{"compound": "interstitial O near the interface of amorphous Al2O3 on amorphous InGaZnO4", "system": "4.1 Å into the amorphous InGaZnO4 from interface 2, bonded to 1 Ga + 1 O + 1 Zn at charge 0, bonded to 1 Al + 2 In + 1 Zn at charge -2", "method": "TASK", "remark": "one site in one model; shallow levels aren't counted; includes a wider rearrangement of the stack; its depth differs with its charge", "energetically favored charge state with the Fermi level at the top of the valence band of amorphous InGaZnO4 [e]": 0.00, "thermodynamically stable charge state for EF at the a-InGaZnO4 CBM [e]": -2}